Simulation summary

With DFT-r2SCAN, we obtain for an O atom (bonded to 1 Ga and 3 Zn; 2.86 Å from the defect) at an O vacancy (charge 0; the missing O was bonded to 1 Ga and 2 Zn; nearest metals Ga at 1.5 Å, Zn at 1.6 Å, Zn at 2.0 Å, Ga at 3.1 Å and Zn at 3.6 Å) in gallium zinc oxide (amorphous, 1 Ga per 2 Zn) (remark: not checked against measurements; a learned potential made the glass; with the core hole its sign may differ) an initial-state O 1s binding-energy shift (relative to its element's mean in the defect-free film) of 0.21 eV and an initial-state O 1s binding-energy shift (relative to the same atom without the defect) of -0.03 eV.